Calculated properties

[LAK with a full core hole on r2SCAN geometries] a-InZnO (In:Zn = 1:2), O atom (neighbours Zn at 1.92 Å (which has 3 O), Zn at 1.93 Å (4 O), Zn at 1.97 Å (4 O), Zn at 2.13 Å (5 O); 3.31 Å from the defect) at an O vacancy (charge +2; the missing O was bonded to 1 In and 3 Zn; nearest metals Zn at 2.3 Å, In at 2.4 Å, Zn at 2.8 Å, Zn at 2.9 Å and Zn at 3.0 Å) (remark: such values missed their lab check; a learned potential made the glass): chemical shift of the O K absorption edge onset vs. the same atom with the defect absent = -0.69 eV, centre-of-gravity shift of the O K-edge absorption spectrum with respect to the same atom in the defect-free cell = -0.19 eV
[PBE0-D3(BJ) on a saddle from the learned potential OrbMol-v2] oxidative addition reaction [Cu(acac)] + CH4 → [CuH(acac)(CH3)] in the gas phase, acac: acetylacetonate (remark: not checked against measurements; DFT didn't confirm this saddle): transition-state electronic energy relative to the separated reactants, triplet path = 354.1 kJ/mol
[r2SCAN+rVV10] unpassivated Si(111)-2×2 surface with silicon adatoms, reaction GeH3CH3(g) → GeH2CH3* + H* (dissociative adsorption; GeH2CH3 goes to the Si rest atom and H to the Si adatom) at an adatom and the nearest rest atom (bare Si and bare Si), 1.54 nm² simulation cell (remark: not checked against measurements): E_ads before reaction (negative = bound) = -0.33 eV, reaction energy relative to the separated reactants = -2.13 eV
[r2SCAN ΔSCF] low-density amorphous InGaZnO4 (4.75 g/cm³), nearest metal to an H on metal at an O vacancy holding two H (charge 0) (remark: not checked against measurements; a learned potential made the glass; some sites include a lasting rearrangement of the glass): average Ga 2p chemical shift at 8 gallium sites from the mean gallium binding energy in the defect-free film = 0.01 eV, minimum Ga 2p core-level shift (CLS) across 8 Ga sites, referenced to the mean Ga binding energy in the defect-free film = -0.24 eV, highest Ga 2p core-level shift among 8 Ga sites, relative to the mean Ga 2p binding energy of the defect-free film = 0.29 eV, site-to-site variation (1σ) in the Ga 2p core-level shift across the 8 sites where the atom in question is Ga = 0.18 eV, average In 3d chemical shift at 6 indium sites from the mean indium binding energy in the defect-free film = 0.13 eV, minimum In 3d core-level shift (CLS) across 6 In sites, referenced to the mean In binding energy in the defect-free film = -0.12 eV